DFT results

BN (space group F-43m), Mg on B's site next to interstitial H, charge +1, spin 1/2, about Cs symmetry, nucleus: B with 4 N at 1.52 to 1.57 Å, 1.52 Å from the atom with the most spin; PBEsol on HSE06 geometries (remark: probably depends on the cell's size); ¹¹B Fermi contact term A$_{iso}$ -6.65 MHz; ¹¹B anisotropic hyperfine constant b (A∥ = a + 2b) -0.77 MHz; C$_{Q}$(¹¹B) 0.24 MHz; integrated spin magnetization in the atom's Voronoi volume 0.001 electrons